crystal & system & functional & remark & principal ¹¹⁵In hyperfine value (smallest in size) [MHz] & principal ¹¹⁵In hyperfine value (middle in size) [MHz] & principal ¹¹⁵In hyperfine value (largest in size) [MHz] \\
\hline
bixbyite In2O3 & Ga_In-N_O pair, charge +3, spin 1, on the In site with 6 O at a mean 2.19 Å, about C1 symmetry, nucleus: In with 5 O at 2.09 to 2.17 Å, 2.87 Å from the atom with the most spin & HSE06 & the ground state is unsure; the isotropic part lacks core polarization & -14.3 & -21.3 & -22.0 \\